[r²SCAN+U] niobium rhenium oxide NbReO₆ in P4, No. 75: computed least direct gap = 1.25 eV
[r²SCAN+D4] As₂S₃IBr₂ in P1, No. 1: computed least direct gap = 1.32 eV
[HSE06] cesium tantalum sulfide CsTaS₃ in Cmc2₁, No. 36: computed least direct gap = 1.26 eV
[HSE06] RbLi4F5 in F-43m: computed least direct gap = 7.55 eV, density = 2.63 g/cm³
[PBE] rubidium tin oxide Rb₄SnO₄ in P1̄, No. 2: computed least direct gap = 2.24 eV
[HSEsol] mercury molybdenum oxide HgMoO₄ in I4₁/a, No. 88: computed least direct gap = 3.22 eV, density = 7.95 g/cm³, energy above competing phases = 49 meV/atom
[HSE06] silver zirconium telluride Ag₂ZrTe₃ in C2/m, No. 12: computed least direct gap = 1.09 eV
[r²SCANh] CuPt-ordered Ga₀.₅Al₀.₅As: computed least direct gap = 1.85 eV, density = 4.51 g/cm³, energy above competing phases = 4 meV/atom